Within r2SCAN, RaBaO2 [Fd-3m] is found to have a shallow-donor binding energy in the hydrogenic effective-mass approximation of 2.74 meV, an effective Bohr radius of a hydrogenic donor of 40.4 Å and an effective static dielectric constant seen by a point charge of 67.6. Cu/Ir(111) at +2% strain, 0 °C was studied in RPBE energies in a Boltzmann average over cells with 0 to 3 CO, where its CO coverage θ equals 0.25 ML. Within PBEsol, Si: silicon with 1 B and 3 N added, and 3 Si removed, structure 5ef66b is found to have a total energy change from the initial state of 0.45 eV. Li₄TeO₅ [P1̄] was studied in r2SCAN, where its heat of formation equals -1.91 eV per atom.